Simulation summary

Within r2SCAN meta-GGA, Pt3Cu2 in C2/m is found to have a density of states within about 0.4 eV of the Fermi level of 0.734 states/eV per atom.
Within DFT (PBEsol), AuBiTe in P213 is found to have a bulk modulus of 72 GPa.
Within HSE06 hybrid DFT, the (010) face of Sr4Ca3Zn2 in C2/m (6.3 Å film) is found to have a calculated band gap of 0.00 eV.
Within optB88-vdW, the (110) surface of TiTaWAl in P4mm (6.9 Å film) is found to have a density of states within about 0.2 eV of the Fermi level of 1.024 states/eV per atom.
Within r2SCAN+D4, Te_Br (site 2 of 2) in Cs4HClBr2 in P2/m (1 in 8) is found to have a calculated widest gap near the Fermi level of 3.217 eV and a calculated gap between filled and empty levels of 0.318 eV.
Within PBEsol+DMFT, Cd_Cu in Cu2CrGaO4 in C2/m (1 in 8) is found to have a largest lasting moment of a d shell in the paramagnet of 2.916 μB and a largest instantaneous moment of a d shell of 3.062 μB.
Within optB88-vdW, Cu_Rh in La2RhZn3 in Pmm2 (1 in 4) is found to have a density of states within about 0.4 eV of the Fermi level of 0.764 states/eV per atom.
Within r2SCAN-L, AlB2-type VB2 is found to have a density of states within about 0.4 eV of the Fermi level of 0.402 states/eV per atom.